At the PBEsol level, orthorhombic MgLi2SiS4 (Aem2) shows an energy relative to the I-42m order of 150.4 meV/atom. According to HSE06, orthorhombic Cu2ZnGeS4 (Aem2) has an energy relative to the I-42m order of 2.629 meV/atom. At the CAM-B3LYP level, orthorhombic HfZr2Pt4Bi4 (Ama2) (remark: doubtful: it includes the strain energy of another functional's geometry) shows an energy relative to the I-42m order of 3.379 meV/atom.